First-principles data

In3Ga3Al4P6Sb4 (Cm, monoclinic)
functional: PET-OMat-S (machine-learned potential)
longitudinal speed of sound in a polycrystal: 4.756 km/s
transverse speed of sound in a polycrystal: 2.659 km/s
elastic Debye temperature: 297.5 K

CaMn2Bi2 (P2_1/m, monoclinic)
functional: PBEsol
remark: not the ground state
longitudinal speed of sound in a polycrystal: 3.111 km/s
transverse speed of sound in a polycrystal: 1.772 km/s
elastic Debye temperature: 204.7 K

Sc2FeC2 (C2/m, monoclinic)
functional: PBEsol
longitudinal speed of sound in a polycrystal: 7.373 km/s
transverse speed of sound in a polycrystal: 4.090 km/s
elastic Debye temperature: 582.6 K

Ga4P2SbAs (Pm, monoclinic)
functional: MACE-MPA-0 (machine-learned potential)
longitudinal speed of sound in a polycrystal: 4.978 km/s
transverse speed of sound in a polycrystal: 2.778 km/s
elastic Debye temperature: 320.5 K

Ga4PBi2Sb (P-42m, tetragonal)
functional: PBEsol
longitudinal speed of sound in a polycrystal: 3.692 km/s
transverse speed of sound in a polycrystal: 2.047 km/s
elastic Debye temperature: 224.6 K

Ta2VMo3 (R-3m, rhombohedral)
functional: PBEsol
longitudinal speed of sound in a polycrystal: 5.357 km/s
transverse speed of sound in a polycrystal: 2.521 km/s
elastic Debye temperature: 334.4 K

AgBC4P4 (P-43m, cubic)
functional: r²SCAN
longitudinal speed of sound in a polycrystal: 4.257 km/s
transverse speed of sound in a polycrystal: 1.090 km/s
elastic Debye temperature: 123.1 K

CaZnSn (F-43m, cubic)
functional: PET-MAD-S 1.6 (machine-learned potential)
longitudinal speed of sound in a polycrystal: 4.068 km/s
transverse speed of sound in a polycrystal: 2.369 km/s
elastic Debye temperature: 268.9 K